Crystal; Case; Method; Remark; Result
wurtzite GaN with Lu on 16.7% of the cation sites; (0001) film at -1% biaxial strain, one quasi-random Ga40Lu8N48 cell, lowest unconstrained path found for polarization reversal in 48 formula units; PBEsol; not checked against measurements; polarization switching barrier 97.4 meV per formula unit
amorphous InGaZnO₄ with 6.9 OH groups/nm²; "surface O atom (bonded to H and Ga, and to Zr of the adsorbate; donating an H bond to O; 1.1 Å below the adsorbate-free surface's top heavy atom) beside intact adsorbed ZrCp(NMe2)3, areal coverage of 0.86 per square nanometer"; r²SCAN+rVV10; "one small patch, and a learned potential made the glass; the surface is metastable, as it has a lower form; at best metastable, as a reacted form is lower"; "bonded O–H distance 0.97 Å; bonded O–Ga distance 1.94 Å; r(O_surf–Zr_ads) 2.12 Å; H···O distance of the donated hydrogen bond 2.29 Å"
an isolated pair of neutral Si and Mo atoms; lowest electronic state found, positive if the Mo end is positive; scalar-relativistic r²SCAN; -; "permanent dipole moment (PDM) at R = 1.8 Å 1.17 D; permanent dipole moment (PDM) at R = 2 Å 1.73 D; permanent dipole moment (PDM) at R = 2.2 Å 2.19 D"
CaCu5-type SrCu₅; r2SCAN lattice parameters and atomic positions; HSE06; -; "ρ₀λ product along a (constant mean free path approximation) 14.5 ×10⁻¹⁶ Ω m²; resistivity–mean free path product for transport along c, constant-λ approximation 7.10 ×10⁻¹⁶ Ω m²; product of bulk resistivity and electron mean free path ρ0λ (constant λ, conductivity averaged over directions) 10.8 ×10⁻¹⁶ Ω m²"
the gas-phase ligand exchange Nb(CH3O)5 + SiH2Cl2 → Nb(CH3O)4Cl + SiH2ClOCH3; -; ωB97X-D3(BJ); -; "d(Nb–Cl) of the new bond in the first product 2.39 Å; MBO(Nb–Cl) for the new bond in the first product 0.84; Hirshfeld partial charge on the Nb atom of the first product 0.94 e; d(Si–O) of the new bond in the second product 1.63 Å; BO_Mayer(Si–O) of the new bond in product 2 1.20; Si Hirshfeld charge (product 2) 0.41 e"
the reaction CH3CH2CH3* → CH3CHCH3* + H* on Mo/Si-terminated tetragonal MoSi2(110); -; harmonic transition-state theory on r²SCAN+rVV10//rev-vdW-DF2; the same calculation in rev-vdW-DF2 missed its lab check on barriers; "log10(kf/s⁻¹) at 200 °C 1.8; log10(kf/s⁻¹) at 300 °C 3.6; log10(kf/s⁻¹) at 400 °C 4.8; log10 kb (s⁻¹ per site, unit coverages) at 300 °C 7.6; log10 of the reactive uptake coefficient per gas-surface collision at T = 300 °C -7.4"
Ge_Mo defect in a free-standing 2H-MoTe₂ monolayer; -; HSE06; "the defect holds the carrier little better than the perfect sheet does; such values missed their lab check"; "(2−/−) thermodynamic transition level above the valence band edge 1.57 eV; (2−/−) thermodynamic transition level below the conduction band edge 0.00 eV; CTL (-1/-2) w.r.t. vacuum -3.64 eV"
wurtzite AlN with Zn on 8.33% of the cation sites and Zr on 8.33% of the cation sites; (0001) film at 0% biaxial strain, one quasi-random Al40Zn4Zr4N48 cell; PBEsol; the same calculation in r2SCAN+rVV10 missed its lab check; thickness-extensional coupling factor squared, k_t² 9.5 %